{"compound": "gudmundite (FeSbS)", "method": "HSE06", "computed E_g^dir [eV]": 1.70, "computed energy gap including spin-orbit interaction [eV]": 1.32}
{"compound": "triclinic Cu₁₀MnPd(PO₄)₄", "space_group": "P1, No. 1", "method": "HSE06", "computed E_g^dir [eV]": 1.39}
{"compound": "cubic NaLa₃GeTe₃", "space_group": "I4₁32, No. 214", "method": "HSE06", "computed E_g^dir [eV]": 0.52, "computed energy gap including spin-orbit interaction [eV]": 0.37}
{"compound": "monoclinic Sr₂GaMoO₅N", "space_group": "Cc, No. 9", "method": "HSE06", "computed E_g^dir [eV]": 4.29, "computed energy gap including spin-orbit interaction [eV]": 4.13}
{"compound": "trigonal AlSi₆C₇H", "space_group": "P3̄m1, No. 164", "method": "HSE06", "computed E_g^dir [eV]": 3.71}
{"compound": "orthorhombic SrCaTi₂O₆", "space_group": "Pmc2₁, No. 26", "method": "HSE06", "computed E_g^dir [eV]": 3.93, "computed energy gap including spin-orbit interaction [eV]": 3.88}
{"compound": "monoclinic Cs₂DyLuSe₂S₂", "space_group": "Pm, No. 6", "method": "HSE06", "remark": "4f levels left out", "computed E_g^dir [eV]": 2.65, "computed energy gap including spin-orbit interaction [eV]": 2.52}
{"compound": "triclinic Hg₃As₄O₁₂I₂", "space_group": "P1̄, No. 2", "method": "HSE06", "computed E_g^dir [eV]": 2.02, "computed energy gap including spin-orbit interaction [eV]": 1.76}
{"compound": "Hg2CdS3", "space_group": "Cc", "method": "r2SCAN+rVV10", "computed E_g^dir [eV]": 0.33}
{"compound": "Cu2MgTe2", "space_group": "R-3m", "method": "HSE06", "computed E_g^dir [eV]": 1.61, "computed energy gap including spin-orbit interaction [eV]": 1.40}
{"compound": "SnO2", "space_group": "Pbca", "method": "HSE06", "computed E_g^dir [eV]": 3.16, "computed energy gap including spin-orbit interaction [eV]": 3.16, "crystal density [g/cm3]": 6.64, "signed distance to the hull of all other phases (positive above) [meV/atom]": 55, "measured": "SnO2 (P42/mnm): band gap 3.7 eV (n-type); SnO2 (cassiterite, P42/mnm): density 6.9 g/cm³ (specific gravity); SnO2 (tetragonal, P42/mnm): band gap 3.6 eV"}
{"compound": "cubic FeSi₇H₆", "space_group": "P4̄3m, No. 215", "method": "HSE06", "computed E_g^dir [eV]": 1.62}
{"compound": "YB3O6", "space_group": "Pbcn", "method": "HSE06", "computed E_g^dir [eV]": 7.27}
{"compound": "AlO", "space_group": "P63/mmc", "method": "HSE06", "computed E_g^dir [eV]": 1.98}
{"compound": "trigonal SrMgPI", "space_group": "P3m1, No. 156", "method": "HSE06", "computed E_g^dir [eV]": 2.92}
{"compound": "monoclinic CoInGaO₄", "space_group": "P2/m, No. 10", "method": "HSE06", "computed E_g^dir [eV]": 2.12, "crystal density [g/cm3]": 6.25, "signed distance to the hull of all other phases (positive above) [meV/atom]": 0}